Simulation summary

| compound | symmetry | theory | result |
|---|---|---|---|
| PrH2 | Fm-3m | DFT (r2SCAN) | reflectivity for light of wavelength 450 nm 29 %; reflectivity for light of wavelength 550 nm 27 %; reflectivity for light of wavelength 633 nm 21 %; reflectivity for light of wavelength 650 nm 20 % |
| orthorhombic ZrTa<sub>2</sub>Ru | Immm, orthorhombic | DFT (r2SCAN) | abs(C<sub>Q</sub>) for Ta 761 MHz; highest Ta NQR frequency 155 MHz; electric field gradient (EFG) V<sub>zz</sub> at ruthenium nuclei -5.46 ×10²¹ V/m²; (V<sub>xx</sub> − V<sub>yy</sub>)/V<sub>zz</sub> at the Ru site 0.47; abs(C<sub>Q</sub>) for Ru 60.7 MHz; highest Ru NQR frequency 17.5 MHz |
| SrCaAs2 | P-62m | r2SCAN+rVV10 | single-crystal elastic constant C11 85.9 GPa; single-crystal elastic constant C12 33.0 GPa; single-crystal elastic constant C13 26.0 GPa; single-crystal elastic constant C33 92.1 GPa; single-crystal elastic constant C44 31.8 GPa |
| monoclinic C<sub>6</sub>H<sub>16</sub>Br<sub>4</sub>N<sub>2</sub>Pb | P2<sub>1</sub>/c, monoclinic | r2SCAN+rVV10 | N 2p orbital occupancy per atom 4.0; nitrogen 2p band centre (filled states only, valence band top at zero) -8.68 eV; H 1s orbital occupancy per atom 0.6; hydrogen 1s band centre (filled states only, valence band top at zero) -7.09 eV; Pb 6s orbital occupancy per atom 2.0; lead 6s band centre (filled states only, valence band top at zero) -6.61 eV |